[LDA] tetragonal (P42/nmc) Hf₀.₇₅Zr₀.₂₅O₂:Sc with Sc at a cation-site fraction of 6.25% and compensating V_O at an O-site fraction of 1.56%, fully relaxed, single Hf₂₃Zr₇Sc₂O₆₃ SQS (remark: the same calculation in r2SCAN+rVV10 missed its lab check; functionals disagree widely): mean static permittivity (at fixed strain) = 44.5, lowest principal static permittivity (at fixed strain) = 20.0, middle principal static permittivity (at fixed strain) = 54.4, highest principal static permittivity (at fixed strain) = 59.3
[r²SCAN+rVV10 on rev-vdW-DF2 geometries] bare TiN(100), ordered monolayer of the alkyne C14H26 (R-C≡CH → RCC* + ½ H2, R = dodecyl) (remark: this kind of calculation missed its lab check): packing density with the lowest energy per molecule (out of 3.2, 3.74 and 4.48) = 3.20 molecules/nm²
[rev-vdW-DF2//r²SCAN+rVV10] Si₀.₅Ge₀.₅ (100) (2x1, H termination, 1 H/dimer atom), reaction Si-H* + SiH(NMe2)3 → Si-SiH(NMe2)2* + HNMe2 (ligand exchange on a hydrogen-ended surface), surface cell area 1.22 nm² (remark: not checked against measurements; one random arrangement of the alloy): adsorption energy before reaction (negative if bound) = -0.55 eV, reaction energy (from the separated reactants to the separated products) = 0.08 eV, reaction energy (from the separated reactants to the adsorbed products, before desorption) = 0.27 eV
[rev-vdW-DF2] star-C4 adsorbed on Al-terminated RuAl(100), star-C4: three bare carbon atoms around a fourth (remark: this method missed its lab check; some starts fell apart, so it may be short-lived): formation energy (against CH4(g) and H2(g)) = 10.10 eV
[PBEsol ΔSCF on r²SCAN+rVV10 geometries] clean C54 TiSi₂(001) surface, N atom (bonded to 3 Si) of intact adsorbed trisilylamine, adsorbed at an areal density of 0.64/nm² (remark: not checked against measurements; the thin slab distorts; the surface is metastable, as it has a lower form; at best metastable, as a reacted form is lower; a bond of the surface opens): core-level N 1s binding-energy shift (relative to N bonded to 3 Si in gaseous SiH3(NSi2H6), after adding the adsorbate-free surface's work function) = -2.13 eV
[r²SCAN+rVV10] methylated amorphous SiO₂ with 2.8 Si-CH₃/nm² and 1.4 OH/nm² (model of SiOCH), reaction [C2H3O2]* + Ru(dmpd)2 → dmpd* + [C2H3O2]Ru(dmpd) (Ru(dmpd)2 = bis(2,4-dimethylpentadienyl)ruthenium) at a full inhibitor layer of acetic acid (bound by AcOH + OH* → C2H3O2* + H2O; 0.7 per nm²), 1.45 nm² surface unit cell (remark: not checked against measurements; one patch of a glass that a learned potential made; the slab may have a lower form): reaction energy (from the separated reactants to the separated products) = 1.65 eV
[ωB97M-V//ωB97X-D3(BJ)] gas-phase dissociative electron attachment e⁻ + Ta(OMe)5 → Ta(OMe)4⁻ + OCH3 (remark: not checked against measurements): thermochemical threshold energy at 0 K = 3.65 eV
[DD-PBE0 on HSE06 geometries] c-Si, interstitial tantalum (Taᵢ), charge +1, spin 1, about C3v symmetry, nucleus: Ta with 10 Si at 2.44 to 2.81 Å, part of the defect and with the most spin (remark: the ground state is unsure; sensitive to the k-mesh): net spin on the atom (in its Voronoi cell) = 0.600 electrons
[r2SCAN] hexagonal GaN, substitutional strontium impurity at the gallium site (Sr_Ga), N↑ − N↓ equivalent to 2 μB at q = +1 and 1 μB at q = 0 (remark: one charge would lose its carrier to a band; such energies were too low in their lab check): vertical emission energy if radiative (electron capture at charge +1) = 2.15 eV, vertical photoionization energy (hole release from charge +1) = 0.21 eV
[B3LYP-D4/C-PCM] intermediate in the aqueous oxidation of the Si-Si bond of SiH2(OH)-SiH2F (a cluster model of silicon) by HO2⁻, 3 further explicit waters, etchant at 1 mol/L, multistep oxidation; at this point: with the bond whole: Si-Si distance (bond to the leaving group) = 2.366 Å
[PBE0-D3(BJ)] gas-phase reaction SiBr2I2 → SiBr2 + I2 (remark: not checked against measurements): reaction enthalpy at 298 K = 285.8 kJ/mol, reaction entropy at 298 K and 1 bar = 161 J/(mol K)
[HSE06] wurtzite GaN containing 58.3 at.% scandium relative to total cations, zero stress, one Sc₂₈Ga₂₀N₄₈ special quasirandom structure (SQS), single-domain (remark: not checked against measurements): elastic constant C11 = 265 GPa, elastic constant C12 = 154 GPa, elastic constant C13 = 132 GPa, elastic constant C33 = 109 GPa, elastic constant C44 = 96 GPa
[RPBE + transition-state theory with r²SCAN vibrations] surface Si vacancy on Si-terminated PdSi(100) (MnP structure), unreconstructed surface (remark: the same calculation in r2SCAN missed its lab check on pure metals' adatoms; another, rearranged cut of this plane is lower; this ideal face wouldn't be stable in equilibrium): log10 of the defect's own diffusion coefficient in cm²/s at 300 °C (along [010]) = -7.2
[HSE06] monoclinic ordered Hf₀.₅Zr₀.₅O₂ [Pc], interstitial boron (Bᵢ), ordered alloy, lowest-energy configuration along the migration path (remark: a rival form or path lies close; not checked against measurements): relaxation volume (charge +3, Fermi level at the valence band top) = 9.5 Å³, relaxation volume (charge +3, Fermi level at the conduction band bottom) = 14.7 Å³
[TASK] V_O near the a-SiO₂/a-InGaZnO₄ interface, layer: amorphous SiO₂, distance from interface 1: 1.6 Å, bonded atoms: 2 Si + 1 Zn (remark: one site in one model; the same calculation in HSE06 missed its lab check): transition level above valence band of amorphous InGaZnO4 (+2/0) = 2.11 eV
[LAK on r²SCAN geometries] a-InGaO (In:Ga = 1:1), O atom (bonded to 4 In at 2.10 to 2.32 Å), defect-free, melt-quenched sample 4 (remark: such values missed their lab check; a learned potential made the glass; the sign means little, as η is near 1): quadrupole coupling C_Q of ¹⁷O = -1.21 MHz